First-principles data

Crystal; Case; Theory; Remark; Result
otherwise H-covered Si(001)-2×1 with rebonded SB steps; "reaction Si2H6(g) → SiH3* + SiH3* (dissociative adsorption; SiH3 goes to the Si atom and SiH3 to the Ge atom) at two neighbouring rebonded atoms at a step's foot (bare Si and bare Ge), 4.73 nm² cell"; transition-state theory on HSE06-D3(BJ)//r2SCAN+rVV10; r2SCAN+rVV10 missed its lab check on barriers; "log10(rate/s⁻¹) per free site from the gas at 1 Torr, 400 °C 4.0; log10(rate/s⁻¹) per free site from the gas at 1 Torr, 600 °C 3.6; log10(rate/s⁻¹) per free site from the gas at 1 Torr, 800 °C 3.4; log10(rate/s⁻¹) per free site from the gas at 1 Torr, 1000 °C 3.2; log k (base 10, s⁻¹) referenced to the adsorbed state, T = 400 °C 9.5; log k (base 10, s⁻¹) referenced to the adsorbed state, T = 600 °C 10.1"
α-cristobalite SiO2(101) with 4.9 single silanols per nm²; "etch step (*O)3Ge(OH) + HF(g) → (*O)3GeF + H2O(g) (HF replacing OH; Ge in place of the reacting Si atom), 1.63 nm² cell"; transition-state theory on rev-vdW-DF2//r2SCAN+rVV10; r2SCAN+rVV10 missed its lab check on barriers; "log10(r/s⁻¹) for barrier crossing per vacant site from the gas at 1 Torr and 25 °C -1.8; log10(r/s⁻¹) for barrier crossing per vacant site from the gas at 1 Torr and 250 °C -0.1; log10(r/s⁻¹) for barrier crossing per vacant site from the gas at 1 Torr and 600 °C 0.9; decadic logarithm of the barrier-crossing rate constant in s⁻¹ from the adsorbed state at 25 °C -0.8; decadic logarithm of the barrier-crossing rate constant in s⁻¹ from the adsorbed state at 250 °C 4.8; decadic logarithm of the barrier-crossing rate constant in s⁻¹ from the adsorbed state at 600 °C 7.8"